Simulation summary

When a surface Si atom (bonded to 4 O, and to N of the adsorbate; 1.5 Å below the adsorbate-free surface's top heavy atom) beside intact adsorbed HNMe2 on amorphous SiO<sub>2</sub> after drying, with 1.4 free OH/nm² and exposed, strained Si centers (adsorption density 0.69 nm⁻²) is calculated with PBEsol ΔSCF on r2SCAN+rVV10 geometries (remark: its lab check passed, but had no case like this; one small patch, and a learned potential made the glass; the surface is metastable, as it has a lower form), the core-level Si 2p3/2 binding energy (from the vacuum level of the adsorbate-free surface, calibrated to one measured line) is 108.90 eV and the core-level Si 2p3/2 binding-energy shift (relative to the substrate's own line) is 0.33 eV.